Computed values

## MnSe (P63/mmc), (10-10) surface, 6.5 Å film
MACE-MPA-0 (machine-learned potential) results
remark: not the ground state
specific surface energy: 0.37 J m⁻²

## InAl3N4 (P3m1, No. 156), Ge_Al (site 1 of 3), 1 in every 12 substituted
DFT (PBEsol) results
ΔE_sub: 3.34 eV

## LaCo2Ge2 (I4/mmm), (100) surface, 8.0 Å film
DFT-LDA results
calculated electronic band gap: 0.00 eV

## InScO3 (R3c, No. 161), (11-20) face, thickness t = 5.5 Å
DFT-LDA results
remark: doubtful: it includes the strain energy of another functional's geometry
specific surface energy: 1.60 J m⁻²

## Sc2InN3 (P-3m1, No. 164), Pb_In, +3% (0001) biaxial strain ({111} of the parent cubic lattice), 1 out of 4 replaced
DFT (PBEsol) results
calculated largest gap near EF: 0.585 eV
calculated energy gap between occupied and unoccupied states: 0.000 eV

## titanium nitride
DFT (PBEsol) results
remark: doubtful: it includes the strain energy of another functional's geometry
E_f: -1.95 eV atom⁻¹
observed: formation enthalpy -1.75 eV/atom (rock-salt (B1), 293 K)

## Ga4TeSe2S (Cm, No. 8)
r2SCAN+D3(BJ) results
remark: doubtful
electron effective mass: 0.18 m_e

## PdNiGe2 (Pmn21, No. 31), (1 0 0) face, thickness t = 3.5 Å
r2SCAN meta-GGA results
remark: doubtful: it includes the strain energy of another functional's geometry
specific surface energy: 1.14 J m⁻²